Computed values

## BaSrCa2Se4 (space group P2/m, no. 10)
r2SCAN+rVV10 results
B/G ratio: 1.58
longitudinal sound velocity: 4.50 km/s
transverse speed of sound: 2.63 km/s
average elastic wave velocity vm: 2.92 km/s
θD: 282 K
κ_min: 0.57 W/m-K

## MgInGa4 (space group F-43m, no. 216)
r2SCAN results
average Bader charge of Mg: 1.51 e
average Bader charge of In: 0.02 e
average Bader charge of Ga: -0.38 e

## USnTe (space group P4/nmm, no. 129)
r2SCAN+rVV10 results
volume-normalized absorption cross section of a small nanosphere in water (400–700 nm): 15 μm²/μm³
volume-normalized absorption cross section of a small nanosphere in water (700–1350 nm): 7.0 μm²/μm³

## Sc5GeTe5 (space group C2/m, no. 12)
r2SCAN+rVV10 results
stiffness coefficient c11: 118 GPa
stiffness coefficient c12: 21.2 GPa
stiffness coefficient c13: 34.9 GPa
stiffness coefficient c22: 152 GPa
stiffness coefficient c23: 21.5 GPa
stiffness coefficient c33: 118 GPa

## MgHf3Ni8 (space group R3m, no. 160)
r2SCAN results
interband imaginary permittivity ε″ at 3 eV: 14
interband imaginary permittivity ε″ at 5 eV: 8.0

## Ba2Pd6SiSb (space group R-3m)
r2SCAN results
Pd NQCC (absolute value): 161 MHz
highest Pd NQR frequency: 43.9 MHz
principal EFG component Vzz at the Si site: -5.93 ×10²¹ V/m²
ηQ(Si): 0.00
principal EFG component Vzz at the Sb site: 4.47 ×10²¹ V/m²
ηQ(Sb): 0.00

## Sc3Rh2Al (space group P4/mmm, no. 123)
r2SCAN results
principal EFG component Vzz at the Rh site: -2.61 ×10²¹ V/m²
ηQ(Rh): 0.00
principal EFG component Vzz at the Al site: 0.11 ×10²¹ V/m²
ηQ(Al): 0.00
Al NQCC (absolute value): 0.401 MHz
highest Al NQR frequency: 0.120 MHz

## La2Y2S3 (space group C2/m, no. 12)
r2SCAN+rVV10 results
remark: metallic, and in good metals electrons carry most of the heat
B/G ratio: 1.86
longitudinal sound velocity: 4.93 km/s
transverse speed of sound: 2.76 km/s
average elastic wave velocity vm: 3.07 km/s
θD: 309 K
κ_min: 0.66 W/m-K